According to DFT-HSE06, a neutral oxygen interstitial in hexagonal ordered Hf2Se0.5S0.5 [P-6m2] (24-atom cell) has a DOS within ~0.4 eV of EF of 0.348 states/eV per atom.

At the DFT-r2SCAN level, the (100) surface of monoclinic Mg2C3 [C2/m] (18.6 Å film) shows a computed min. direct gap of 1.481 eV.

According to r2SCAN+D4, bromine at the iodine position (5-fold site) in tetragonal Cs3LaI6 [P42/m] (1 in 24) (remark: doubtful: it includes the strain energy of another functional's geometry) has a ΔE_sub of -0.5 eV.

At the DFT (LDA) level, the (110) surface of orthorhombic ordered Cd0.75Hg0.25O [Pmn21] (9.6 Å film) shows an electron affinity χ of 5.8 eV.

At the DFT (LDA) level, a neutral phosphorus vacancy defect (site 1 of 5) in rhombohedral InGa6P5As2 [R3m] (42-atom cell, from the pure elements) (remark: doubtful: it includes the strain energy of another functional's geometry) shows an E_form of 3.6 eV.

According to DFT-HSE06, hollandite-type KCr4O8 has a DOS within ~0.4 eV of EF of 0.147 states/eV per atom, a spin polarization near EF of 100 % and a largest local spin magnetic moment μ_spin of 2.115 μ_B.

At the DFT-r2SCAN level, triclinic NiBiAsO5 [P-1] shows a lattice parameter along the a axis of 5.235 Å, a b-axis lattice constant of 6.716 Å and a length of lattice vector c of 6.837 Å.

At the DFT-r2SCAN level, orthorhombic Sc2Cd [Fmmm] shows a computed energy gap of 0.0 eV.

According to TM, tetragonal SrCa2Pd2 [P4/mbm] (remark: doubtful: it includes the strain energy of another functional's geometry) has a formation enthalpy of -0.4 eV per atom.

At the rev-vdW-DF2 level, copper at the silicon position in 1T-SiTe2 (1 in 9) (remark: doubtful: it includes the strain energy of another functional's geometry) shows a ΔE_sub of 0.1 eV.

According to MS-B86bl, Mn3Sn2Se2 [R-3m] has a DOS within ~0.4 eV of EF of 0.489 states/eV per atom, a spin polarization near EF of -6.75 % and a largest local spin magnetic moment μ_spin of 2.017 μ_B.

According to DFT-r2SCAN, the (100) surface of CaAg2Ge2 [I4/mmm] (4.3 Å film) (remark: doubtful) has a DOS within ~0.2 eV of EF of 0.602 states/eV per atom.